Simulation summary

r²SCAN molecular dynamics predicts that one impact of a neutral 25 eV Ar atom on GaN(0001) covered with ¾ Cl per top-layer Ga (incident along the normal, aimed at a point 0.1 Å from the highest Ga atom, on a line that passes 1.78 Å from Cl 1.8 Å above the top and 1.85 Å from Cl 1.8 Å above the top, slab at 0 K, depths below the host's highest atom, negative above it) (remark: the total energy wasn't well conserved; one trajectory, not a mean) has a PE gain (t = 380.3 fs) of 11.41 eV and a PE gain (t = 506.6 fs) of 9.74 eV.
HSE gives silicon-site carbon paired with silicon-site germanium in β-trisilicon tetranitride (space group P63/m) (charge +1, spin 1/2, about C1 symmetry, nucleus: N with 2 Si at 1.72 to 1.73 Å, with the most spin) a smallest-magnitude principal value of the ¹⁴N hyperfine tensor of -12.2 MHz, a ¹⁴N principal hyperfine coupling constant (middle by magnitude) of -13.0 MHz, a principal ¹⁴N hyperfine coupling constant of largest magnitude of 99.1 MHz and a core-polarization contribution to the ¹⁴N isotropic hyperfine coupling constant of -36.9 MHz.
r²SCAN gives indium segregated at the Ru(0001)∥O-terminated α-quartz SiO2(0001) coincidence interface (substituting on the most compressed Ru site, one solute atom per 0.82 nm², matched at 13:4 surface cells, rotated by 13.9°, SiO2 strained by -0.9% and -0.9%) (remark: not checked against measurements; an idealized interface, with no sites tried inside the SiO2) a solute binding energy relative to a substitutional site in bulk Ru, negative if bound of -1.19 eV.
r²SCAN-D4/SMD//B3LYP-D4 predicts that Si(CH3)2(NH2)-NHSiH3 + NH4⁺/F⁻ (aqueous Si–N cleavage, SiCN cluster model) (3 further explicit waters, etchant at 1 mol/L, its parts already together, associative path) (remark: this method missed its lab check) has a ΔG(separated reactants → reactant complex) at 25 °C of 13.6 kJ/mol, a Gibbs free energy of the first transition state (Si-F bond formation and H transfer) relative to the separated reactants at 25 °C of 56.5 kJ/mol, a Gibbs free energy of the intermediate (adduct) relative to the separated reactants at 25 °C of 39.3 kJ/mol and a ΔG(separated reactants → product complex) at 25 °C of -24.6 kJ/mol.
ωB97M-V/SMD//B3LYP-D4 gives the aqueous cleavage of the Si-Ge bond of SiH2(GeH3)-GeH3 (a cluster model of SiGe) by water (2 further explicit waters, in pure water, direct path with no adduct) (remark: this method missed its lab check; rough, as its top isn't a saddle; ωB97M-V's barriers for Ge and SiGe are far above those from measured etch rates) a Gibbs energy of activation at 25 °C taken as the largest increase from the reactants or any preceding minimum of 126.7 kJ/mol and a log₁₀(k_TST/s⁻¹) per bond (pure H₂O, 25 °C) of -9.4.
r²SCAN gives an O atom (bonded to 1 Ga and 2 Zn; 3.63 Å from the defect) at an O vacancy holding one H (charge -1; as H on metal; the missing O was bonded to 1 Ga and 2 Zn; nearest metals Zn at 1.4 Å, Ga at 1.8 Å, Zn at 2.0 Å, Zn at 3.4 Å and In at 3.6 Å) in amorphous 1:1:4 indium-gallium-zinc oxide (remark: not checked against measurements; a learned potential made the glass; it may ionize in a larger cell; metals trap two of the electrons, and in HSE06 such forms are almost never as stable as charge +1; without the cell's charged background, about 0.2 eV higher per unit of positive charge; with the core hole its sign may differ) an O 1s XPS binding energy shift (initial-state approximation) referenced to the mean of all O sites in the defect-free film of -0.33 eV and an O 1s binding energy shift in the initial-state approximation, relative to the same atom without the defect of 0.05 eV.
LC-ωPBE-D3(BJ)/SMD//B3LYP-D4 predicts that Si(OH)3–CH3 + HF2⁻(aq) (Si–C cleavage, low-k SiCOH cluster model) (6 further explicit waters, etchant at 1 mol/L, associative path) (remark: this method missed its lab check; the change with temperature is unreliable) has a log10 of the Eyring rate constant per bond (s⁻¹) at 80 °C and 1 M etchant of -11.8.
r²SCAN gives an extra K atom in amorphous W2C (relaxed from the largest voids, mean over sites) (remark: not checked against measurements; a learned potential made the glass; an estimate, as the glass settled further at some sites) an insertion energy relative to bulk K of 5.30 eV.
r²SCAN predicts that S on O's site in HfZrO4 (space group Pc) (on the O site with 2 Hf + 1 Zr neighbours at a mean 2.11 Å, net spin 1 μB at charge +3 and 0 μB at charge +2, in a metastable form at charge +2) (remark: one charge is never the lowest (negative U); from an extrapolated curve; such values missed their lab check) has a structural relaxation energy of the q = +3 state from the atomic positions of the q = +2 state of 1.16 eV and a Huang–Rhys factor in charge state +3, starting from the geometry of charge state +2 of 34.
rev-vdW-DF2 gives NO adsorbed on Rh(111) precovered with 9.9 O per nm² (1.01 nm² cell) (remark: this method missed its lab check on clean surfaces; the layer rearranges into a higher form than its reference, and a lower one may exist; the search may have missed a lower arrangement of the layer) an E_ad (negative = bound) of -1.74 eV and a ΔΔE_ads vs. clean surface (positive = weaker binding) of 0.94 eV.
r²SCAN+rVV10 gives the reaction Si-O + NH3 → Si-NH2 + H-O of one molecule with one Si-O bond in amorphous ZrSiO4 (at one 1.67 Å bond picked for a low transition state, with the attacked Si bonded to 4 O, and the leaving O to 1 Si and 2 Zr at angles of 98° and 105° to the bond) (remark: a learned potential made the glass; other bonds change too; a higher saddle may lie on the way) a zero-point energy (ZPE) contribution to the transition state energy, referenced to the isolated molecule and the empty glass of 0.01 eV.
transition-state theory on r²SCAN+rVV10 predicts that a single Ga adatom on Ag(111) (remark: this method missed its lab check on barriers; only a scale, as the barrier is under 3 kT) has a single-path hopping rate in the most favourable direction at 25 °C of 1.7e+11 s⁻¹, a single-path hopping rate in the most favourable direction at 100 °C of 2.6e+11 s⁻¹, a single-path hopping rate in the most favourable direction at 250 °C of 4.1e+11 s⁻¹ and a single-path hopping rate in the most favourable direction at 400 °C of 5.3e+11 s⁻¹.